First-principles data

Formula & Case & Theory & Remark & Initial-state Ga 1s binding energy relative to the average for gallium in the defect-free film [eV] & Initial-state ΔBE(Ga 1s) vs. the same atom without the defect [eV] \\
\hline
amorphous In-Ga oxide (In:Ga = 1:5) & Ga atom (neighbours O at 1.86, 1.89 and 1.93 Å; H at 1.53 Å; nearest metal Ga at 3.12 Å; 1.53 Å from the defect) at interstitial H (charge -1; as H on metal; nearest metals Ga at 1.5 Å, Ga at 2.7 Å, Ga at 2.8 Å, Ga at 2.9 Å and Ga at 3.1 Å) & DFT (r2SCAN) & not checked against measurements; a learned potential made the glass; usually not the lowest form at this charge; without the cell's charged background, about 0.2 eV higher per unit of positive charge; with the core hole its sign may differ & -0.08 & -0.59 \\
amorphous oxide of Ga and Zn in the atomic ratio 5:1 & Ga atom (bonded to 4 O; 1.56 Å from the defect) at an O vacancy (charge +2; the missing O was bonded to 3 Ga; nearest metals Ga at 1.6 Å, Ga at 2.2 Å, Ga at 2.6 Å, Ga at 3.3 Å and Ga at 3.4 Å) & DFT (r2SCAN) & not checked against measurements; a learned potential made the glass; includes a lasting rearrangement of the glass; without the cell's charged background, about 0.2 eV higher per unit of positive charge; with the core hole its sign may differ & -0.17 & -0.31 \\
amorphous oxide of Ga and Zn in the atomic ratio 2:1 & Ga atom (with a share of the trapped electrons; neighbours O at 1.91, 1.91, 2.04 and 2.28 Å; nearest metal Ga at 2.46 Å; 4.2 Å from the defect) at interstitial H (charge -1; as a hydroxyl; nearest metals Zn at 2.4 Å, Ga at 2.4 Å, Ga at 2.4 Å, Zn at 2.5 Å and Ga at 2.6 Å) & DFT (r2SCAN) & not checked against measurements; a learned potential made the glass; metals trap two of the electrons; includes a lasting rearrangement of the glass; without the cell's charged background, about 0.2 eV higher per unit of positive charge; with the core hole its sign may differ & -0.13 & 0.17 \\
amorphous Ga-Zn oxide (Ga:Zn = 1:1) & Ga atom (bonded to 4 O; 3.38 Å from the defect) at interstitial H (charge +1; as a hydroxyl; nearest metals Ga at 2.4 Å, Zn at 2.7 Å, Ga at 2.8 Å, Zn at 2.8 Å and Ga at 3.4 Å) & DFT (r2SCAN) & not checked against measurements; a learned potential made the glass; without the cell's charged background, about 0.2 eV higher per unit of positive charge; with the core hole its sign may differ & 0.30 & 0.07 \\
amorphous 1:4:1 indium-gallium-zinc oxide & Ga atom (bonded to 5 O; 3.61 Å from the defect) at interstitial H (charge +1; as a hydroxyl; nearest metals Ga at 2.4 Å, Zn at 2.5 Å, Ga at 3.1 Å, Ga at 3.2 Å and Ga at 3.3 Å) & DFT (r2SCAN) & not checked against measurements; a learned potential made the glass; includes a lasting rearrangement of the glass; without the cell's charged background, about 0.2 eV higher per unit of positive charge; with the core hole its sign may differ & 0.20 & 0.16 \\
amorphous Ga-Zn oxide (Ga:Zn = 1:2) & Ga atom (bonded to 4 O; 2.10 Å from the defect) at an O vacancy (charge +2; the missing O was bonded to 1 Ga and 3 Zn; nearest metals Ga at 2.1 Å, Zn at 2.3 Å, Zn at 2.4 Å, Zn at 2.5 Å and Zn at 3.2 Å) & DFT (r2SCAN) & not checked against measurements; a learned potential made the glass; without the cell's charged background, about 0.2 eV higher per unit of positive charge; with the core hole its sign may differ & 0.87 & 0.93 \\